- In4TeSSe2 (Cm, No. 8): r²SCAN+D3(BJ) hole effective mass (harmonic mean over directions) 0.183 m_0
- MoRb4Se2S2 (Cmm2, No. 35): PBE hole effective mass (harmonic mean over directions) 2.332 m_0, largest single-site spin moment (m_max) 1.418 Bohr magnetons, enthalpy of mixing ΔH_mix from the P-43m end members Rb4MoS4 and Rb4MoSe4 0.119 meV per atom
- GaAlIn2O6 (R3, No. 146): PBEsol (remark: doubtful) hole effective mass (harmonic mean over directions) 1.911 m_0
- GaInSSe (P3m1, No. 156), two-dimensional (2D) nanosheet, thickness 1 layer: PBE+D3 hole effective mass (harmonic mean over directions) 0.289 m_0
- ZnSn3O4 (Pmm2, No. 25): PBE+D3(BJ) hole effective mass (harmonic mean over directions) 0.662 m_0
- LaYAl2O6 (R32): PBEsol hole effective mass (harmonic mean over directions) 0.980 m_0
- ZnHgCdTe3 (Imm2, No. 44): PBE (remark: doubtful: the gap is so narrow that the bands may be inverted) hole effective mass (harmonic mean over directions) 0.061 m_0
- Ga2InAl5P6As2 (P1, No. 1): r²SCAN hole effective mass (harmonic mean over directions) 0.344 m_0, enthalpy of mixing ΔH_mix from the Cm end members In3GaP3As and Al3GaP3As 6.473 meV per atom
- BiNbLi2O6 (R-3, No. 148): PBE hole effective mass (harmonic mean over directions) 2.127 m_0
- Al3P2As (Imm2): PBE+D3 hole effective mass (harmonic mean over directions) 0.320 m_0
- AlGa2In2As5 (Imm2, No. 44): PBE (remark: doubtful: the gap is so narrow that the bands may be inverted) hole effective mass (harmonic mean over directions) 0.053 m_0
- Mo2WS6 (Cm, No. 8), two-dimensional (2D) nanosheet, thickness 1 layer: LDA hole effective mass (harmonic mean over directions) 0.538 m_0
- MoW3S2O6 (Cm, No. 8): LDA hole effective mass (harmonic mean over directions) 0.604 m_0
- WSSe (P3m1, No. 156), two-dimensional (2D) nanosheet, thickness 1 layer: PBE+SOC hole effective mass (harmonic mean over directions) 0.364 m_0
- Mg2Hf2ZrTiO10 (Cm): PBE (remark: doubtful) hole effective mass (harmonic mean over directions) 3.336 m_0
- Bi2InSbSe6 (Cm): PBE+D3(BJ) hole effective mass (harmonic mean over directions) 0.470 m_0
- Th2SeS5 (Pm, No. 6): r²SCAN+D3(BJ) hole effective mass (harmonic mean over directions) 1.213 m_0, Hill-averaged shear modulus GH 16.04 GPa, VRH Young's modulus 41.39 GPa, enthalpy of mixing ΔH_mix from the P21/m end members ThSe3 and ThS3 -6.437 meV per atom, VRH Poisson's ratio 0.290
- In4P2AsSb (Pmm2, No. 25): r²SCAN+D3(BJ)-ATM (remark: doubtful: the gap is so narrow that the bands may be inverted) hole effective mass (harmonic mean over directions) 0.066 m_0
- AlInO3 (Cm, No. 8): PW91 (remark: doubtful) hole effective mass (harmonic mean over directions) 2.946 m_0
- CdLi4P2 (R-3m, No. 166): PBE hole effective mass (harmonic mean over directions) 0.644 m_0, Hill-averaged shear modulus GH 17.13 GPa, VRH Young's modulus 43.93 GPa, elastic stiffness constant C11 71.98 GPa, elastic stiffness constant C12 11.03 GPa
- Zr4Ba2CaSrO12 (I4/mmm, No. 139): PBEsol (remark: doubtful) hole effective mass (harmonic mean over directions) 1.212 m_0
- 3R-MoSe2 (R3m), sheet, 4 layers: r²SCAN hole effective mass (harmonic mean over directions) 0.845 m_0
- SnTi2O6 (C222, No. 21): r²SCAN (remark: doubtful) hole effective mass (harmonic mean over directions) 2.721 m_0
- Sn2ZrS6 (C2/m, No. 12), two-dimensional (2D) nanosheet, thickness 1 layer: PBE+D3(BJ) hole effective mass (harmonic mean over directions) 0.349 m_0
- HgMgSe2 (P-4m2, No. 115): PBEsol hole effective mass (harmonic mean over directions) 0.176 m_0, maximum zone-centre vibrational frequency of the computational cell 278.0 cm^-1
- HfSSe (P3m1, No. 156), two-dimensional (2D) nanosheet, 2-layer: LDA hole effective mass (harmonic mean over directions) 0.191 m_0
- Bi3SbTe6 (Cm, No. 8): r²SCAN+D4 hole effective mass (harmonic mean over directions) 0.157 m_0
- CdTeMoO6 (P-421m, No. 113): r²SCAN (remark: doubtful) hole effective mass (harmonic mean over directions) 1.812 m_0
- Cs2PbGeI6 (P4/m): PBE hole effective mass (harmonic mean over directions) 0.157 m_0, Hill-averaged shear modulus GH 7.42 GPa, VRH Young's modulus 19.25 GPa, maximum zone-centre vibrational frequency of the computational cell 108.7 cm^-1, VRH Poisson's ratio 0.298, aggregate compressional wave velocity VP 2.366 km/s
- cubic perovskite potassium trifluoromagnesate: PBE+D3(BJ) (remark: doubtful) hole effective mass (harmonic mean over directions) 2.519 m_0
- InTe (R3m), sheet, 1 layer: PBE+D3(BJ) hole effective mass (harmonic mean over directions) 3.100 m_0
- Al8SbAs5Bi2 (I-42m): PBE (remark: doubtful) hole effective mass (harmonic mean over directions) 0.129 m_0